First-principles data

a-SiO2 surface at a coverage of 4.1 OH/nm², band of the O-H stretch of OH bonded to Hf (one mode per cell) at the reacting site after the step (O)2HfCl2* + H2O → (O)2HfCl(OH)* + HCl (earlier: HfCl4 binds at O-H and loses Cl as HCl, then the grafted group loses Cl as HCl to another O-H), computational cell 1.5 nm² in area by rev-vdW-DF2 (remark: such values missed their lab check in r2SCAN+rVV10; one small patch, and a learned potential made the glass; the product may have lower forms) → harmonic vibrational frequency 3761 1/cm
freestanding anatase-phase (I41/amd) TiO2 nanosheet with (101) faces and 6 cation layers, (2×1) slab cell, clean, 1 Zn-for-Ti substitution and 1 V_O per 39 Å² surface unit cell, dopants in the surface cation plane by r²SCAN on r²SCAN+rVV10 geometries (remark: the same calculation in r2SCAN+rVV10 missed its lab check) → segregation energy relative to the film centre, negative if favourable -1.044 eV per Zn
InP (F-43m, No. 216), F_i at the 90° In-core Shockley partial, Burgers vector 1/6⟨112⟩, line along ⟨110⟩, glide plane (111), core structure: glide set, with the double-period reconstruction, one defect per 16.7 Å of line by r2SCAN → dNN(F) at the dislocation core, q = +1 2.08 angstrom, Löwdin charge on F at the dislocation core in charge state +1 -0.52 e, lowest-energy site to core center distance (q = +1) 1.6 angstrom, ΔV/V (Voronoi) of its most favorable site in the clean core (q = +1) 2.4 %
As_2O≡Ga• centre near the interface of Al2O3 on Ga-terminated GaAs(001), 0.8 Å into the GaAs from interface 1, the upper cation-terminated (001) face of GaAs against Al2O3, total charge 0, reaction: among the atoms of Ga-H + HF, a step that breaks Ga-H, Al-O, Al-O, O-Al and F-H and forms Ga-O, O-Al, O-Al, Al-F, Al-F, Al-O, Al-O and H-H by r2SCAN (remark: one path at one site in one model; the start is hardly a minimum; not checked against measurements) → initial-state energy relative to the isolated neutral passivated site and gas-phase HF 0.78 eV
Ni3Si (Pm-3m, No. 221), L1_2 phase, under uniaxial tensile stress along [100] by RPBE (remark: past the first instability in r2SCAN) → true stress σ at a tensile strain of 20% 32.4 GPa, true stress σ at a tensile strain of 22.5% 33.9 GPa, true stress σ at a tensile strain of 25% 35.0 GPa, true stress σ at a tensile strain of 27.5% 35.5 GPa, true stress σ at a tensile strain of 30% 35.7 GPa, true stress σ at a tensile strain of 32.5% 35.5 GPa
Pb2ZrTiO6 (R3m, No. 160), Fe substitutional on Zr by HSE06 (remark: this charge state isn't settled) → shortest Fe–O bond length, q = +2 1.70 angstrom, displacement of Fe from the lattice site in charge state +2 0.25 angstrom
monoclinic HfO2 (P21/c), Ca on Hf's site next to interstitial H, net spin 1 μB at charge +2 and 0 μB at charge +1 by HISS (remark: the same atoms are lower as another defect; such values missed their lab check) → accepting-mode phonon energy ħΩ for charge state +2, along the +2/+1 configuration coordinate 27 meV, reorganization energy in charge state +1, from the optimized geometry of charge state +2 1.48 eV, SHR in charge state +1, from the geometry of charge state +2 45, accepting-mode phonon energy ħΩ for charge state +1, along the +2/+1 configuration coordinate 29 meV, emission bandwidth at 0 K for electron capture by a center of charge +2 0.56 eV
amorphous indium-zinc oxide (1:2 In:Zn), O atom (neighbours In at 2.11 Å (which has 5 O), In at 2.14 Å (6 O), In at 2.14 Å (6 O), In at 2.27 Å (5 O)), quenched, defect-free, sample ID 2, 1 eV broadening applied, energy calibrant: measured ZnO peak by LAK with a full core hole on r²SCAN geometries (remark: such values missed their lab check; a learned potential made the glass) → O K-edge onset energy (σ = 0.25 Mb) 531.81 eV, center of gravity of the O K-edge absorption from 528 to 548 eV 538.59 eV, location of the 1st of 2 maxima in the O K-edge absorption cross-section 533.5 eV, energy of the 2nd of 2 peaks in the O K-edge XANES 541.0 eV
bond-breaking step that turns adsorbed Hf(NH2)Br4 into adsorbed Hf(NH2)Br3 plus bromine adatom on Hf/N-terminated HfN(100) by harmonic transition-state theory on rev-vdW-DF2 (remark: this method missed its lab check on barriers) → base-10 logarithm of the forward reaction rate constant in s⁻¹ at 200 °C 7.4, base-10 logarithm of the forward reaction rate constant in s⁻¹ at 300 °C 8.3, base-10 logarithm of the forward reaction rate constant in s⁻¹ at 400 °C 8.9, log₁₀(k_−1/s⁻¹), reverse step, per site with θ = 1 for each reacting adsorbate, T = 300 °C 2.7
Ge4Se3S (P-1, No. 2), Pt substitutional on Ge, ordered alloy, Wyckoff 2i, site coordination 1 S + 2 Se, d_avg = 2.53 Å by r²SCAN+rVV10 with HSE06 band edges (remark: spin-orbit coupling matters here, and is left out; less sure for a partly filled d or f shell) → transition level ε(+1/0) measured from the VBM 0.19 eV, transition level ε(+1/0) measured down from the CBM 1.26 eV, transition level ε(0/-2) measured from the VBM 0.69 eV, transition level ε(0/-2) measured down from the CBM 0.76 eV
t-ZrO2 (101) slab in vacuum (P42/nmc, 6 cation layers), indexed on a 3.6 × 3.6 × 5.2 Å cell, 2 H2O adsorbed on each face, 1 Sr substituting for Zr and 1 O vacancy per 45 Å² cell, dopants in the central layers by r²SCAN+rVV10 (remark: not checked against measurements) → average effective coordination number of Sr 7.9, mean strontium bond length ⟨d⟩ 2.466 angstrom, mean QTAIM charge of Sr 1.59 e, shortest Sr–V_O distance 4.09 angstrom, avg. bond-vector change (far from dopants) 0.14 angstrom
cassiterite (SnO2), Zn–Nb defect pair (Zn_Sn–Nb_Sn), charge +1, spin 1, about C1 symmetry, nucleus: Nb with 6 O at 1.83 to 2.10 Å, part of the defect, 4.89 Å from the atom with the most spin by DD-PBE0 on HSE06 geometries (remark: transition-metal guests' couplings missed their lab check) → ⁹³Nb isotropic hyperfine coupling constant -0.27 MHz, axial part (A∥ − A_iso)/2 of the niobium-93 hyperfine tensor 0.12 MHz
AlH2(N(CH3)3) adsorbed on Al-terminated D023-ZrAl3(110) by rev-vdW-DF2 → Bader net charge Q_ads -0.60 e, adsorbate-induced work function change, one adsorbate per 1.47 nm² -1.16 eV, ω_max of the adsorbate (harmonic) 3052 1/cm
interstitial oxygen near the interface between amorphous HfO2 and the underlying amorphous In2O3, distance to interface 1 = 6.8 Å, in a-In2O3, local coordination 1 In + 2 O at q = +2, 4 In at q = -2 by HSE06 (remark: one site in one model; the defect moves or rebonds away from this site) → M_tot (spin) for charge state +1 1 Bohr magnetons, d(O–In), shortest bond of the O atom, q = +1 2.074 angstrom, net atomic charge on the O atom from IAO population analysis, charge state +1 -0.83 e, maximum Hirshfeld spin moment on a single atom (O), charge state +1 0.57 Bohr magnetons
reaction Mo(C6H6)* → Mo* + C6H6* on Mo/Si-terminated tetragonal MoSi2(110) by r²SCAN+rVV10//rev-vdW-DF2 (remark: this method puts whole depositions too far uphill) → surface reaction energy ΔE, each adsorbate in its own cell 1.92 eV
amorphous gallium-zinc oxide (2:1 Ga:Zn), O atom (bonded to 2 Ga and 2 Zn; 3.07 Å from the defect) at an O vacancy (charge 0; the missing O was bonded to 2 Ga and 1 Zn; nearest metals Zn at 1.3 Å, Ga at 1.6 Å, Ga at 2.8 Å, Ga at 3.2 Å and Ga at 3.5 Å) by r2SCAN (remark: not checked against measurements; a learned potential made the glass; includes a lasting rearrangement of the glass; with the core hole its sign may differ) → initial-state ΔBE(O 1s) vs. the O mean in the defect-free film 0.47 eV, change in the atom's initial-state O 1s binding energy on introducing the defect -0.25 eV